DFT results

At the SCAN level, γ′-PdFe$_3$N shows a heat of formation of -0.23 eV per atom.
According to DFT-PBEsol, RuIr3 (space group Pm-3m) has a heat of formation of -0.03 eV per atom.
At the DFT (r2SCAN) level, MoV$_2$Si (space group P4$_2$/mmc, #131) shows a heat of formation of -0.49 eV per atom.
At the hybrid DFT (HSE06) level, SnSc$_2$Se$_4$ (space group C2/m, #12) shows a heat of formation of -1.48 eV per atom.
At the PET-MAD-S 1.6 (machine-learned potential) level, AlGaPSb (space group Pmc2$_1$, #26) shows a heat of formation of -0.37 eV per atom.
According to DFT (r2SCAN), In$_2$Sn$_3$AgAu$_2$ (space group P$\bar{4}$m2, #115) has a heat of formation of 0.08 eV per atom.
According to DFT (LDA), Cu$_2$NiIr (space group Pmm2, #25) has a heat of formation of 0.10 eV per atom.
According to DFT (r2SCAN), Cd4HgO5 (space group I4/m) has a heat of formation of -1.05 eV per atom.